Computed values

| Crystal | System | Method | Remark | Result |
|---|---|---|---|---|
| SnF4 adsorbed on hydroxylated α-cristobalite SiO2(101) with 4.9 single Si–OH groups per nm² | molecularly adsorbed at 0.61 per nm² | ωB97M-V//r2SCAN+rVV10 | the same calculation in r2SCAN+rVV10 missed its lab check | adsorption energy (negative if bound) -1.58 eV |
| OH/Si(100)-(2×1)-H (one H bonded to each dimer atom) | molecularly adsorbed at 0.85 per nm² | RPBE-D3//r2SCAN+rVV10 | not checked against measurements; a bond of the surface opens | adsorption energy (negative if bound) -2.42 eV |
| fluorinated m-HfO2(-111) (18.3 F/nm²) with adsorbed CF3 | molecularly adsorbed at 0.76 per nm² | r2SCAN+rVV10 | not checked against measurements; the surface is metastable, as it has a lower form | adsorption energy (negative if bound) -0.32 eV |
| atomic H adsorbed on bare 4H-SiC(11-20) | coverage 0.93 per nm² | rev-vdW-DF2//r2SCAN+rVV10 | the same calculation in r2SCAN+rVV10 missed its lab check | adsorption energy (negative if bound) -3.28 eV; adsorption energy (against half a free H2 molecule) -0.85 eV |
| B2H6 on an a-Al2O3 surface with an OH density of 7.2 nm⁻² | molecularly adsorbed at 0.90 per nm² | ωB97M-V//r2SCAN+rVV10 | not checked against measurements; one small patch, and a learned potential made the glass; the surface is metastable, as it has a lower form; at best metastable, as a reacted form is lower in r2SCAN+rVV10 | adsorption energy (negative if bound) -0.53 eV |
| octafluorocyclobutane adsorbed on bare anatase TiO2(101) | molecularly adsorbed at 0.86 per nm² | HSE06-D3//r2SCAN+rVV10 | not checked against measurements | adsorption energy (negative if bound) -0.41 eV |
| GaMe3 adsorbed on hydroxylated bixbyite Y2O3(111), with 3.1 bridging OH per nm² | coverage 0.52 per nm², intact | RPBE-D3//r2SCAN+rVV10 | not checked against measurements | adsorption energy (negative if bound) -1.60 eV |
| CH3CH2OH adsorbed on Rh(111) precovered with 9.9 CO per nm² | 1.01 nm² cell | rev-vdW-DF2 | this method missed its lab check on clean surfaces | adsorption energy (negative if bound) -0.77 eV; change in adsorption energy from the clean surface (positive if weaker) -0.01 eV |
| MoOCl4 on β-Mo2N(001) with both Mo and N atoms in the terminating layer | - | optB88-vdW//rev-vdW-DF2 | the same calculation in rev-vdW-DF2 missed its lab check; some starts fell apart, so it may be short-lived | adsorption energy (negative if bound) -6.31 eV; formation energy (against Mo(s), HCl(g), H2O(g) and H2(g)) -7.46 eV |
| CO adsorbed on β-Si3N4(0001) with 6.0 OH and 6.0 NH per nm² | coverage 0.67 per nm², intact | ωB97M-V//r2SCAN+rVV10 | not checked against measurements; the surface is metastable, as it has a lower form | adsorption energy (negative if bound) -0.19 eV |
| EtOH adsorbed on bare Mo(110) | coverage 0.89 per nm², intact | RPA@PBEsol//r2SCAN+rVV10 | not checked against measurements | adsorption energy (negative if bound) -0.77 eV |
| OH adsorbed on AlN(0001) with NH2 on 3/4 of the top Al atoms and NH3 on the remaining 1/4 | molecularly adsorbed at 1.00 per nm² | RPBE-D3//r2SCAN+rVV10 | not checked against measurements; the slab has an unscreened polarization field | adsorption energy (negative if bound) -0.85 eV |
| Ir(hfac)(CO)2 adsorbed on Ir(211) | hfac: hexafluoroacetylacetonate | RPBE//rev-vdW-DF2 | the same calculation in rev-vdW-DF2 missed its lab check; some starts fell apart, so it may be short-lived | adsorption energy (negative if bound) -1.64 eV; formation energy (against Ir(s), CH4(g), H2O(g), HF(g) and H2(g)) 13.94 eV |
| SiH3Cl adsorbate on the Si termination of CoSi2(111) with an existing SiCl adlayer (5.4 SiCl nm⁻²) | 1.12 nm² surface supercell | optB88-vdW//rev-vdW-DF2 | the same calculation in rev-vdW-DF2 missed its lab check on clean surfaces | adsorption energy (negative if bound) -0.55 eV; change in adsorption energy from the clean surface (positive if weaker) -0.18 eV |
| GaCl3 adsorbed on a free monolayer of MoS2 | coverage 0.72 per nm², intact | RPBE-D3//r2SCAN+rVV10 | not checked against measurements; counts from the monomer, though the vapour can be largely dimers | adsorption energy (negative if bound) -0.69 eV |
| SiF2 adsorbed on W(110) | - | rev-vdW-DF2 | this method missed its lab check | adsorption energy (negative if bound) -2.49 eV; formation energy (against HF(g), SiH4(g) and H2(g)) -3.59 eV |